First-principles data

## Ti6IrS2 [P-62m]
PBEsol+DMFT results
largest lasting moment of a d shell in the paramagnet: 0.142 μB
largest instantaneous moment of a d shell: 1.624 μB
mass enhancement of the quasiparticles: 1.194

## Au2ZnGa3 [Pn-3m]
MACE-MPA-0 (machine-learned potential) results
remark: without LO-TO splitting
top optical phonon: 168 cm⁻¹

## rutile MnF2 [P4_2/mnm]
GGA-PBEsol results
lowest optical phonon at the zone centre (negative if imaginary): 74.03 cm⁻¹

## Ba2MgB2O6 [R-3m]
HSE06 results
calculated band gap: 6.64 eV

## Ga2BN3 [Imm2]
HSE06 results
calculated smallest direct gap: 4.099 eV
hole mass (harmonic mean over directions): 0.488 m_e

## TiZr3SSe7 [P3m1], (0001) plane strained biaxially by +2.4%
HSE06+D3 results
calculated band gap: 0.90 eV

## BiSF [P3m1]
r²SCAN+D3(BJ) results
shear modulus (Hill average): 21.28 GPa
Young's modulus (Hill average): 55.47 GPa
energy relative to the Pnma structure: 69.04 meV/atom
Poisson's ratio (Hill average): 0.303

## TmCsTe2 [R-3m]
LDA results
density of states within about 0.2 eV of the Fermi level: 3.855 states/eV per atom
mean Fermi velocity: 0.473 10⁵ m/s
spin polarisation near the Fermi level: -88.39 %
largest spin moment on one atom: 1.474 μB